Computed values

compound & symmetry & case & functional & remark & result & expt. \\
\hline
monoclinic Ca3Ni2In3 (100) & C2/m & sites: 1 & RPA, on RPBE's structures & - & adsorption energy of H in the RPA -0.25 eV; adsorption energy of CO in the RPA -0.23 eV; adsorption energy of H less that of CO in the RPA -0.02 eV & - \\
tetragonal Zr8NbSi7O32 & I-4 & - & r2SCAN meta-GGA & - & energy of formation -3.3 eV/atom & - \\
orthorhombic UCoNi & Imma & - & r2SCAN meta-GGA & - & density 13.99 g/cm³; energy above competing phases 55 meV/atom; states at Fermi level 0.88 per eV per atom & - \\
tetragonal Ta5Sn4 & I4/m & - & r2SCAN meta-GGA & - & net moment 0.0 μB/atom & - \\
YNiGa5 & P4/mmm & - & r2SCAN meta-GGA & - & shear modulus 47 GPa; Young's modulus 119 GPa & - \\
rhombohedral Zn2InSbO6 & R3 & - & r2SCAN meta-GGA & - & net moment 0.0 μB/atom & - \\
monoclinic Sr2LaSbO6 & P2_1/c & - & HSE06 hybrid DFT & - & electronic permittivity 3.61; lowest optical vibration at Γ 81 cm⁻¹; highest vibration at Γ, with the longitudinal shift 713 cm⁻¹ & - \\
cubic ordered Mg0.75Zn0.25S & P-43m & - & the study of doping limits (r2SCAN+rVV10, against HSE06's band edges) & - & n-type doping limit below the conduction-band bottom 0.04 eV; p-type doping limit above the valence-band top 0.37 eV; higher doping limit 0.37 eV & - \\
orthorhombic Nb2IrB2 & Pnnm & - & r2SCAN meta-GGA & - & net moment 0.0 μB/atom & - \\
rock-salt PbSe & Fm-3m & neutral Pb vacancy, Pb-rich & r2SCAN+rVV10 & - & defect formation energy 2.0 eV & - \\
rhombohedral ordered Mg0.5Hg0.5Te & R3m & point defect Cu_i & a hydrogen-like model (on r2SCAN+rVV10's band mass) & a hydrogen-like estimate & defect's donor level, below the conduction-band bottom 0.01 eV; defect's deepest level, from the nearer band edge 0.01 eV & - \\
wurtzite BeO & - & - & r2SCAN meta-GGA & - & energy of formation -3.0 eV/atom & formation enthalpy = -145.7 kcal/mol (bromellite) \\
NaRh4As12 & Im-3 & - & r2SCAN+rVV10 & - & shear modulus 77 GPa; Young's modulus 193 GPa & - \\
triclinic Cs4ZrTe4 & P-1 & - & r2SCAN+rVV10 & - & density 4.38 g/cm³; energy above competing phases -19 meV/atom; cohesive energy 3.41 eV/atom & - \\
PbZrO3 & Amm2 & (100) surface, atoms: as cut & r2SCAN+rVV10 & - & semilocal ionisation energy 4.97 eV; semilocal electron affinity 1.91 eV & - \\
monoclinic Cu2ZnSiSe3S (010) & Cm & - & r2SCAN meta-GGA & - & adsorption energy of whole H2 in r2SCAN -0.08 eV & - \\
monoclinic Pt2As2O & Cm & - & r2SCAN meta-GGA & - & net moment 0.0 μB/atom & - \\
tetragonal TlCu4Se3 & P4/mmm & - & r2SCAN meta-GGA & - & density 7.44 g/cm³; energy above competing phases 18 meV/atom; cohesive energy 3.40 eV/atom; states at Fermi level 0.35 per eV per atom & - \\
cubic Os3Ge7 (211) & Im-3m & - & r2SCAN meta-GGA & - & work function 4.6 eV & - \\
SiTeS & P21/c & interstitial N & r2SCAN+rVV10, against HSE06's band edges & - & defect's acceptor level, above the valence-band top 1.43 eV; defect's deepest level, from the nearer band edge 1.24 eV & - \\
tetragonal Ag2BeSiS4 & I-4 & - & DD-r2SCANH with spin-orbit coupling & - & calculated band gap 3.9 eV & - \\
orthorhombic Nb6Si5 & Ibam & - & r2SCAN meta-GGA & - & elongation of the equilibrium shape 1.04; flatness of the equilibrium shape 1.08; share of the equilibrium shape on its main form of face 19.2 %; mean surface energy of the equilibrium shape 2.13 J/m²; formation energy of a 5 nm particle -0.372 eV per atom; sphericity of the equilibrium shape 0.97 & - \\
Pd2Se & Pnma & - & r2SCAN+rVV10 & - & volume 16 Å³/atom & - \\
orthorhombic YMnAl & Imma & - & r2SCAN meta-GGA & - & energy of formation -0.4 eV/atom & - \\